Calculated properties

We ran GGA-PBEsol on a (110)-oriented film of intermetallic ZrPd2In (roughly 7 Å in thickness, outermost In sites occupied by Al) and found that its workfunction is 4.27 eV. We ran GGA-PBEsol on the (100) facet of HfTi4MoN6 (hafnium titanium molybdenum nitride) in C2/m, #12 (d_slab = 9.1 Å) and found that its workfunction is 3.50 eV. We ran vdW-DF-cx on a (100) film of SrPd2Si2 (about 8 Å thick, with Pt for the outermost Pd) and found that its workfunction is 3.58 eV. When the (010) facet of intermetallic Sc3Cu in Immm, #71 (d_slab = 4.8 Å) is calculated with GGA-PBEsol, the workfunction is 3.44 eV.